Simulation summary

formula; system; functional; remark; result
(100)-oriented orthorhombic Hf₀.₅Zr₀.₅O₂ on amorphous SiO₂; "Si atom (bonded to 4 O at 1.58 to 1.70 Å; 1.0 Å from the defect's centre; 1.0 Å into the amorphous SiO2 from the interface) at an O vacancy with added 2 H (charge +2; 0.7 Å into the amorphous SiO2 from the interface) in a stack"; r²SCAN ΔSCF on HSE06 geometries; "atoms' shifts narrowly missed their lab check; one small model of the interface; the alloy is an ordered stand-in; includes a wider rearrangement of the stack; the frozen core made Si's shifts 12% too large in test molecules"; core-level Si 2p binding-energy shift (relative to the same atom without the defect) 0.69 eV
SiO₂ on (11̄00)-oriented SiC (4H polytype); "Si atom (bonded to 2 O at 1.63 to 1.69 Å and 1 C at 2.15 Å; 2.6 Å from the defect's centre; 1.5 Å into the amorphous SiO2 from the interface) at interstitial C (charge 0; 0.9 Å into the 4H-SiC from the interface) in a stack"; PBEsol ΔSCF on HSE06 geometries; "atoms' shifts narrowly missed their lab check; one small model of the interface; includes a wider rearrangement of the stack; atoms move off their sites; the frozen core made Si's shifts 12% too large in test molecules"; "core-level Si 2p binding-energy shift (relative to the same atom without the defect) -0.53 eV; initial-state part of the Si 2p shift (relative to the same atom without the defect) -0.46 eV; final-state (screening) part of the Si 2p shift (relative to the same atom without the defect) -0.07 eV"
4H-SiC; Be(Si)-Cl(C), 4H polytype, charge -1, on the Si site with 4 C at 1.88 to 1.89 Å and the C site with 4 Si at 1.88 to 1.90 Å, atom: Si with 3 C at 1.85 Å and 3 Si at 2.47 to 2.49 Å, 2.6 Å from the defect; PBEsol ΔSCF on r²SCAN geometries; "such values missed their lab check; the frozen core may make Si's shifts 10 to 20% too large"; "core-level Si 2p binding-energy shift (relative to the same site in the perfect crystal) -1.30 eV; core-level Si 2p binding-energy shift (relative to the mean over Si's sites in the perfect crystal) -1.32 eV"
SiO₂/Si₀.₇₅Ge₀.₂₅(001) strained to Si; "Si atom (bonded to 3 Si at 2.32 to 2.36 Å and 1 Ge at 2.41 Å; 3.8 Å from the defect's centre; 7.7 Å into the Si0.75Ge0.25 from the interface) at a Ge vacancy (charge -2; 7.7 Å into the Si0.75Ge0.25 from the interface) in a stack"; PBEsol ΔSCF on HSE06 geometries; "atoms' shifts narrowly missed their lab check; one small model of the interface; the alloy is an ordered stand-in; the frozen core made Si's shifts 12% too large in test molecules"; "core-level Si 2p binding-energy shift (relative to the mean line inside the Si0.75Ge0.25 without the defect) -0.70 eV; initial-state part of the Si 2p shift (relative to the mean line inside the Si0.75Ge0.25 without the defect) -0.68 eV; final-state (screening) part of the Si 2p shift (relative to the mean line inside the Si0.75Ge0.25 without the defect) -0.02 eV"